DFT results

With RPBE on rescaled PBEsol geometries, we obtain for the A step (close-packed, with a square microfacet) on the (111) surface of Co in Fm-3m (unreconstructed, one layer high, from the vicinal (112) surface with terraces 5.7 Å wide) (remark: such dipoles came out smaller than the few measured ones) a step dipole moment per period (positive if it lowers the work function) of 0.190 D.
Calculations on the open ledge with line direction [11-2] on the (111)-oriented surface of Ni (nickel) in No. 225 (obtained from the unreconstructed stepped (354) surface with single-layer steps and 9.8 Å terraces) with LDA on rescaled PBEsol geometries (remark: such dipoles came out smaller than the few measured ones) yield a step dipole moment per period (positive if it lowers the work function) of 0.308 D.